r2SCAN meta-GGA gives V₂WRu (P4/mmm) a unscreened plasma energy of free electrons of 4.34 eV, a least unscreened plasma energy over polarisations of 3.99 eV, a lowest plasmon of 11.91 eV, a sunlight absorbed by an opaque piece of 35 %, a daylight through a 10 nm film of 12 % and a width of hyperbolic range of 0.00 eV. r2SCAN meta-GGA gives EuReO₄ (Cmcm) a mean Bader basin volume (Eu) of 17.3 Å³, a mean Bader basin volume (Re) of 9.8 Å³ and a mean Bader basin volume (O) of 13.3 Å³. r2SCAN meta-GGA predicts that Ca₂Pd₄CuGa₃ (P4̄m2) has a shear modulus of 24.5 GPa, a Young's modulus of 67.9 GPa, a Poisson ratio of 0.38, a density of 7.08 g/cm³, a hydrostatic bulk modulus of 97.0 GPa and a universal anisotropy index of 0.67. r2SCAN meta-GGA gives Sr₄IrPd (C2/c) an electrons per atom (filled shells, Ir 5d) of 8.8, a band centre from the Fermi level (filled shells, Ir 5d) of -1.82 eV, an electrons per atom (filled shells, Pd 4d) of 9.8 and a band centre from the Fermi level (filled shells, Pd 4d) of -2.48 eV. r2SCAN+rVV10 predicts that Ca2AuSb (Fm-3m) has a bulk modulus of 51 GPa. r2SCAN meta-GGA predicts that Y3Ru2Ge3 (Cmcm) has an electrons per atom (filled shells, Y 4d) of 2.0, a band centre from the Fermi level (filled shells, Y 4d) of -2.20 eV, an electrons per atom (filled shells, Ru 4d) of 7.5, a band centre from the Fermi level (filled shells, Ru 4d) of -2.17 eV, an electrons per atom (filled shells, Ge 4s) of 1.3 and a band centre from the Fermi level (filled shells, Ge 4s) of -8.91 eV. r2SCAN meta-GGA gives Mg2RhIn (P63/mmc) a field gradient Vzz (In) of 26.7 ×10²¹ V/m², a field gradient's asymmetry (In) of 0.00, a quadrupole coupling size (In) of 498 MHz and a highest NQR line (In) of 83.1 MHz. r2SCAN+rVV10 gives GdTe₃ (Cmcm) a states at the Fermi level of 0.20 per eV per atom.